First-principles data

According to r²SCAN, the (100) face of tetragonal intermetallic CaZnGa3 (space group I-4m2) (4.2 Å film) has a surface energy γ of 0.9 J/m^2. At the rVV10 level, monoclinic vanadium tin selenide VSnSe4 (space group C2/m) shows a ΔH_f of -0.4 eV atom⁻¹. According to GGA-PBEsol, Ni2AuIn (space group P6mm) has a density of states within about 0.4 eV of the Fermi energy of 0.826 states/eV per atom, a G_H of 40.37 GPa, an aggregate Young's modulus Y (VRH) of 109.6 GPa, an elastic stiffness coefficient c11 of 165.3 GPa, an elastic stiffness coefficient c12 of 95.85 GPa and an elastic stiffness coefficient c13 of 103.2 GPa. At the rMS-RPBEl level, a film, in (100) orientation, of intermetallic NbRh5 (about 8 Å thick) shows a work function Φ of 4.6 eV.